First-principles data

largely disordered AlPd on an Al2O3 substrate, with 7 interfacial O atoms per nm² | r2SCAN (remark: a learned potential made the glass; this method failed its lab check) | effective work function 4.560 eV
Ir3Re on amorphous Al2O3 | r2SCAN (remark: a learned potential made the glass; this method failed a lab check: effective work function on HfO₂) | effective work function 4.857 eV
crystalline HfScN2 on an Al2O3 substrate, with 4.5 interfacial O atoms per nm² | r2SCAN (remark: a learned potential made the glass; this method failed its lab check) | effective work function 4.637 eV
crystalline W3TaC4 on amorphous ZrO2 with 2 O/nm² between them | r2SCAN (remark: a learned potential made the glass; this method failed its lab check) | effective work function 4.614 eV